Calculated properties

| Crystal | Symmetry | Functional | r2SCAN superconducting critical temperature from the anisotropic Eliashberg equations [K] |
|---|---|---|---|
| trigonal TaNbC | P3m1, trigonal | anisotropic Eliashberg theory in r²SCAN | 0.0 |